Computed values

Q: What does DFT (r2SCAN) give for an O atom (neighbours Zn at 1.90 Å (which has 4 O), Zn at 2.00 Å (3 O), Zn at 2.02 Å (5 O), In at 2.09 Å (6 O); 3.14 Å from the defect) at an O vacancy (charge +1; the missing O was bonded to 4 Zn; nearest metals Zn at 1.8 Å, Zn at 2.1 Å, Zn at 2.7 Å, Zn at 2.8 Å and Ga at 3.5 Å) in non-crystalline In–Ga–Zn oxide with [In]:[Ga]:[Zn] = 1:3:6 (remark: not checked against measurements; a learned potential made the glass; this form is never the stable one in HSE06)?
A: The isotropic component of the ¹⁷O hyperfine tensor is -44.5 MHz, the oxygen-17 principal hyperfine parameter A of smallest magnitude is -36.3 MHz, the principal ¹⁷O hyperfine coupling constant of intermediate magnitude is -36.4 MHz and the principal ¹⁷O HFCC (largest in magnitude) is -60.8 MHz.

Q: What does r2SCAN + Landauer transport give for Al at the (101̄1)[12̄10] symmetric tilt grain boundary in hcp Ru (substituting for Ru, 7.6 solute atoms per nm²) (remark: this method missed its lab check on pure metals' clean boundaries; may not be converged)?
A: The solute contribution to the specific grain boundary resistance is 0.267 fΩ m², the resistance–area product (RA) is 0.551 fΩ m², the mean electron reflectance is 47.2 % and the conductance per area from the Landauer formula is 0.8572 ×10¹⁵ S/m².

Task: estimate the PBE0-D3(BJ)//ωB97X-D3(BJ) result for gaseous CrCl2 (name: chromium dichloride) (remark: not checked against measurements).
Answer: vertical ionization energy 9.97 eV, adiabatic ionization potential 9.66 eV, electron affinity (vertical) 2.19 eV, EA_adiab 2.58 eV and vertical electron detachment energy of the anion 2.84 eV

Q: What does HSE06 on r2SCAN geometries give for a Zn atom (neighbours O at 1.94, 1.94, 1.99 and 2.05 Å; H at 2.13 Å; nearest metal Zn at 2.81 Å; 2.13 Å from the defect) at interstitial H (charge 0; as H on metal; nearest metals Zn at 1.8 Å, Zn at 2.1 Å, In at 2.6 Å, Zn at 2.8 Å and In at 3.1 Å) in amorphous InGaZnO₄ quenched at 3 K/ps (remark: a learned potential made the glass; the structure isn't a minimum in HSE06; this form is never the stable one in HSE06)?
A: The s-like net spin within the atom's PAW radius is -0.006 electrons, the p component of the local spin magnetization in the PAW sphere is -0.004 electrons and the d-projected spin population within the atomic PAW sphere is 0.014 electrons.

Task: estimate the r2SCAN+rVV10 result for GaEt3 adsorbed on Ir(111), with a quarter layer of O in fcc hollows (2×2) (coverage 0.98 per nm², intact) (remark: at best metastable, as a reacted form is lower in r2SCAN+rVV10).
Answer: deformation energy of the surface 0.08 eV, adsorbate deformation energy 0.33 eV, adsorbate-slab interaction energy, excluding deformation energies -2.28 eV and nonlocal correlation contribution to the adsorption energy (dispersion) -0.90 eV

Q: What does a collision-limit estimate on PBE0-D3(BJ) give for the gas-phase reaction Zr(NMe2)(OiPr)3 → Zr(NMe2)(OiPr)2 + OiPr (remark: not checked against measurements)?
A: The log10(k∞,max/s⁻¹) at 200 °C is -30.8, the log10(k∞,max/s⁻¹) at 300 °C is -21.9 and the log10(k∞,max/s⁻¹) at 400 °C is -15.6.

Task: estimate the DFT (r2SCAN) result for Cl segregated to the coincidence interface between Ru(0001) and Si-terminated 3C-SiC(111) (substituting for Ru 2.5 Å from the interface plane, one solute atom per 0.76 nm², matched at 4:3 surface cells, rotated by 30°, SiC strained by 1.4% and 1.4%) (remark: not checked against measurements; an idealized interface, with no sites tried inside the SiC).
Answer: solute binding energy relative to a substitutional site in bulk Ru, negative if bound -0.45 eV

Q: What does transition-state theory on ωB97M(2)//PBE0-D3(BJ) give for the gas-phase reaction SnH3(iPr) → SnH4 + propene (remark: not checked against measurements)?
A: The log10(k∞/s⁻¹) at 200 °C is -25.9, the log10(k∞/s⁻¹) at 300 °C is -19.0 and the log10(k∞/s⁻¹) at 400 °C is -14.1.

Task: estimate the r2SCAN+rVV10 result for monoclinic (P21/c) HfO2 with Gd on 6.25% of the cation sites and F on 3.12% of the anion sites (stress-free, one quasi-random Hf30Gd2O62F2 cell).
Answer: average Z*_Born(Gd) 3.99 e, average Z*_Born(Hf) 5.11 e, average Z*_Born(O) -2.55 e and average Z*_Born(F) -1.54 e

Task: estimate the r2SCAN+rVV10 result for a full inhibitor layer of hexamethyldisilazane (bound by SiMe3(NHSiMe3) + H* → SiC3H9* + SiC3H11N) on amorphous HfO2 with 6.7 OH per nm² (1.19 nm² cell, 2.5 molecules per nm²) (remark: one patch of a glass that a learned potential made; this layer may not form).
Answer: highest occupied Kohn-Sham eigenvalue of the slab, measured from the vacuum level -5.53 eV and LUMO energy of the slab relative to the vacuum level -1.16 eV

Q: What does RPBE give for interstitial B at the (211) twin boundary in θ-CuAl2 (one solute atom per 0.74 nm²) (remark: not checked against measurements)?
A: The Rice-Wang change in cleavage work per impurity atom (negative when embrittling), impurity at its minimum-energy site on either cleaved surface is 0.24 eV.

Task: estimate the r2SCAN+rVV10 result for monoclinic (P21/c) ZrO2 with N on 1.56% of the anion sites and F on 1.56% of the anion sites (stress-free, Zr32O62NF cell).
Answer: ECN(F) 2.9 and mean interatomic distance from F to its bonded neighbors 2.223 angstrom

Task: estimate the PBEsol on r2SCAN+rVV10 geometries result for a free-standing brookite TiO₂ nanosheet with (210) faces and 6 cation layers (indexed on a 9.2 × 5.4 × 5.1 Å cell, bare) (remark: not checked against measurements; these methods wrongly put other TiO2 phases below rutile).
Answer: E − E_bulk(rutile, P42/mnm) 111.4 meV per cation and ΔE_bulk of the parent crystal vs. rutile (P42/mnm) -41.9 meV per cation

Q: What does RPBE give for the jump of one host Zr atom into a neighboring Zr vacancy in ZrAl intermetallic [#63] (4.27 Å jump with fractional vector 0, 0, 1) (remark: not checked against measurements; may depend on the cell's size)?
A: The activation barrier for the jump is 3.91 eV.

Task: estimate the rev-vdW-DF2 result for the reaction Pt(CH2)(CH3)(cod)* → Pt(CH3)(cod)* + CH2* on Si-terminated PtSi(011) (axes b < a < c) (cod: 1,5-cyclooctadiene) (remark: this method puts whole depositions too far uphill).
Answer: ΔrE for separately adsorbed species 0.23 eV

Task: estimate the DFT (r2SCAN) result for Sn on Si's site next to interstitial H in alpha-quartz SiO2 [P3221] (charge +1, C1 symmetry, atom: the defect's H, with 1 O as neighbours).
Answer: single-atom spring constant k_max along the stiffest direction with all other atoms clamped 38.3 eV/Å², intermediate principal value of the onsite force-constant tensor Φii (all other atoms clamped) 5.23 eV/Å², on-site IFC (softest axis, other atoms fixed) 1.43 eV/Å² and harmonic ZPE(H) − ZPE(D) 88 meV

Q: What does hybrid DFT (HSE06) give for an O vacancy close to the interface of polar 4H-SiC surfaces with nitrided SiO₂ (4.3 Å into the amorphous SiO2 from interface 2, the C face, (000-1), of 4H-SiC against nitrided SiO2, at a site bonded to 2 Si) (remark: one site in one model; a metastable level; not converged with the cell's size; this method missed its lab check; includes rebonding)?
A: The ΔQ (+2/+1) is 8.2 amu^½ Å.

Task: estimate the optB88-vdW//rev-vdW-DF2 result for CCN(a) → C2(a) + N(a) on Al₃Sc(111)-Al/Sc (remark: the same calculation in rev-vdW-DF2 missed its lab check; the surface itself rearranges).
Answer: intrinsic activation energy of the surface step, from the adsorbed reactant 0.80 eV

Q: What does LAK on r2SCAN geometries give for a metal with a share of the trapped electrons at an O vacancy holding one H (charge -1; with two electrons trapped on metals) in non-crystalline In–Ga–Zn oxide with [In]:[Ga]:[Zn] = 1:2:1 (remark: such values missed their lab check, which had only other elements; a learned potential made the glass; some sites may ionize in a larger cell; some sites aren't minima in HSE06; some sites include a lasting rearrangement of the glass; most sites are probably less stable than at charge +1)?
A: The mean absolute nuclear quadrupole coupling constant C_Q of indium-115 across 11 sites where that atom is indium is 317 MHz, the ¹¹⁵In C_Q magnitude (min. of 11 In sites) is 105 MHz, the largest absolute ¹¹⁵In quadrupole coupling constant C_Q among 11 sites where the atom is In is 395 MHz and the 1σ variation over 11 In sites in the unsigned ¹¹⁵In NMR quadrupolar coupling C_Q is 83 MHz.

Task: estimate the ωB97M-V//ωB97X-D3(BJ) result for electron attachment to an isolated As(SH)₃ molecule with dissociation into neutral As(SH)₂ and the SH⁻ anion (remark: not checked against measurements).
Answer: minimum energy thermochemically required for the reaction at 0 K 0.17 eV

Task: estimate the harmonic transition-state theory on r2SCAN+rVV10//rev-vdW-DF2 result for the reaction Ti(N(CH3)2)2(NH3)* → Ti(N(CH3)2)(NH3)* + N(CH3)2* on N/Ti-terminated TiN(100) (remark: the same calculation in rev-vdW-DF2 missed its lab check on barriers; a lower path, on which other bonds change too, may exist).
Answer: log10 k_fwd (s⁻¹) at 200 °C -5.3, log10 k_fwd (s⁻¹) at 300 °C -2.1, log10 k_fwd (s⁻¹) at 400 °C 0.2 and log10 of the site-normalized backward rate constant in s⁻¹ at unit coverages, 300 °C 8.6

Task: estimate the RPBE//r2SCAN+rVV10 result for the reaction InCH3(g) → InCH3* (adsorption of a growth species) on H-covered GaP(001)-2×2 (one H on each dimer, 1.18 nm² cell) (remark: not checked against measurements).
Answer: adsorption energy (negative if bound) -0.12 eV

Q: What does LAK on r2SCAN geometries give for an In atom (bonded to 6 O at 2.09 to 2.52 Å) in non-crystalline In–Ga–Zn oxide with [In]:[Ga]:[Zn] = 2:1:2 (defect-free, quenched sample 4) (remark: such values missed their lab check, which had only other elements; a learned potential made the glass)?
A: The ¹¹⁵In quadrupole coupling C_Q (eQV_zz/h) is 333 MHz.

Q: What does transition-state theory on rev-vdW-DF2//r2SCAN+rVV10 give for the reaction HfCp2Cl2 → Hf(C5H5)2Cl* + Cl* (HfCp2Cl2 = dichlorobis(cyclopentadienyl)hafnium) at a full inhibitor layer of acetic acid (bound by AcOH → C2H3O2* + ½ H2; 6.7 per nm²), less one molecule per cell, on clean copper (111) surface (1.48 nm² cell, gas at 10 Pa) (remark: not checked against measurements; a product has no bond to the surface, and might desorb; the inhibitors move aside, over an unknown barrier; the product can fall back, so it assumes a further step that takes 1 s; with estimated vibrations)?
A: The log₁₀ of the net reaction rate per surface site (s⁻¹) at 150 °C, side reactions ignored is -24.8, the log₁₀ of the net reaction rate per surface site (s⁻¹) at 250 °C, side reactions ignored is -22.6 and the log₁₀ of the net reaction rate per surface site (s⁻¹) at 350 °C, side reactions ignored is -21.1.